Calculated properties

1. YSeH (P-6m2, No. 187), +1.2% [11-20] uniaxial strain: PET-OMAD-S+D3(BJ) (machine-learned potential) (remark: without LO-TO splitting) highest Γ-point phonon frequency 1137 cm-1
2. face-centered cubic platinum: GFN1-xTB (tight binding) c11 198.9 GPa, c12 189.4 GPa, c44 -15.67 GPa; vs observed: C11 346.7 GPa (cubic, single crystal), C12 250.7 GPa (fcc, 298 K), C44 76.5 GPa (fcc)
3. La2PbSnO6 (R-3, No. 148): DFT (PBE) c13 37.46 GPa, c33 114.3 GPa, c44 33.00 GPa, ν_VRH 0.296, polycrystalline longitudinal sound velocity 4.452 km s⁻¹, shear sound speed (polycrystalline) 2.395 km s⁻¹
4. body-centered tetragonal zinc(II) oxide, at p = 3 GPa: Tersoff (force field) lowest optical-branch frequency at the BZ center (negative for an imaginary mode) -294.3 cm-1
5. Be2ZnCd3S6 (P1, No. 1): SevenNet-0+D3(BJ) (machine-learned potential) formation energy from the elements -0.8 eV per atom
6. YGaN2 (P3m1, No. 156): GW (G0W0@PBE) calculated bandgap 1.7 eV
7. NbRu (P4/mmm, No. 123), -0.5% [110] uniaxial strain: DFT (PBEsol) ⟨ε⊥⟩ 0.201 %
8. InAsO4 (P3121): mBJ conduction-band effective mass 0.52 m₀